Simulation summary

gas-phase dissociative ionization e⁻ + AsH2Me → AsH2⁺ + CH3 + 2 e⁻; CCSD(T)//ωB97X-D3(BJ) (remark: not checked against measurements); 0 K thermochemical threshold energy: 11.96 eV
diamond cubic Si in Fd-3m, Cu(Si) defect, lowest-energy structure taken separately for each charge; DFT-HSE06 (remark: the spin is unsure; it may have changed its form); (-1/-2) charge transition level above the VBM at -1% strain under uniaxial stress along [110], most favorable defect orientation: 0.900 eV
zinc-blende SiGe in F-43m, Pd(i) defect, ordered alloy, lowest-energy configuration along the migration path; DFT-PBEsol (remark: not checked against measurements); one third of the trace of the isotropic elastic dipole tensor, Tr(P)/3, in the 0 charge state (positive if the defect expands the lattice): 4.9 eV
gaseous CoCl2(NCMe)⁻, in loosely held pieces, anion of: (acetonitrile)dichlorocobalt; ωB97M-V//ωB97X-D3(BJ); ground state multiplicity M: 3
Σ51 (551)[1-10] symmetric tilt grain boundary in rock-salt ZrN; DFT-r2SCAN (remark: not checked against measurements); specific grain boundary energy: 1.969 J/m^2; excess volume divided by interface area, δV: 0.42 Å
hcp Ca; r²SCAN + Boltzmann transport; ρph along the a axis at 373 K: 10.4 μΩ·cm; ρc(373 K), phonon-limited: 8.37 μΩ·cm; directionally averaged electron-phonon resistivity at 373 K: 9.62 μΩ·cm
dissociation of adsorbed CH3N(CH3)CH2CNCH3 into adsorbed CH3NCCH2 and N(CH3)2 on the Si-terminated CoSi2(111) surface; rev-vdW-DF2 (remark: this method missed its lab check); ETS − EIS, with the adsorbed reactant as initial state: 0.78 eV
single Al-for-Si substitution in the surface plane of Ti5Si3(0001) with mixed Si/Ti termination; rev-vdW-DF2 (remark: this method missed its lab check on pure metals); substitutional formation energy E_form (Al supplied by solid aluminum, Si removed to solid silicon): 1.27 eV; segregation energy relative to the equivalent site 5.1 Å below the surface (negative if this site is favored): -0.09 eV
aqueous conversion of [Cu(C5H7O2)(OH)]⁻ (T-shaped, singlet, ligand bound by 2 carbonyl O) to [Cu(C5H7O2)(OH)]⁻ (linear, singlet, ligand bound by 1 C), ligand, in any protonation state: acetylacetonate; LC-ωPBE-D3(BJ)/SMD//B3LYP-D4 with no outer waters (remark: not checked against measurements); standard Gibbs energy change at 25 °C: -6.0 kJ/mol
adlayer of atomic Ti on Si/Ti-terminated C54-TiSi2(131) (axes a < b < c), lateral cell area: 1.11 nm²; r²SCAN+rVV10//rev-vdW-DF2 (remark: not checked against measurements; the surface itself rearranges; lies above a mixture of thinner and denser layers in rev-vdW-DF2; may include the slab's own magnetism); E_f per adsorbate at 3.6 nm⁻² (average, referenced to bulk Ti): 0.32 eV
α-cristobalite SiO2(101) slab terminated by 2.4 Me3SiO and 2.4 OH groups per nm² of surface, Sn atom (in C4H12N2Sn, which has no bond to the surface; bonded to 2 N) of reacted Sn(NMe2)4 (split into C4H12N2Sn (with no bond to the surface), C2H6N (on Si) and C3H9N (with CH3 from the slab, with no bond to the surface)), adsorbate coverage of 0.61 per nm²; r²SCAN ΔSCF on r²SCAN+rVV10 geometries (remark: its lab check passed, but had no case like this; one of several forms of this termination; its calibration, in a metal, may not carry over; other products may be lower); Sn 3d5/2 XPS peak position on a binding-energy scale zeroed at the adsorbate-free surface's vacuum level and calibrated with one measured line: 490.00 eV
CuAu-type GaInAs2, S(As) defect, In and Ga in alternate (001) planes (the real alloy is mostly random), charge +1, atom: Ga with 3 As at 2.46 Å and 1 S at 2.52 Å, 2.5 Å from the defect; r²SCAN ΔSCF (remark: such values missed their lab check, which had only other elements; one k-point can split like atoms by about 0.3 eV); Ga 2p core-electron binding energy shift (ΔCEBE) relative to the pristine lattice: 0.56 eV; initial-state contribution to the Ga 2p core-level shift relative to the perfect crystal: 0.50 eV; screening contribution to the Ga 2p binding-energy shift with respect to the pristine crystal: 0.06 eV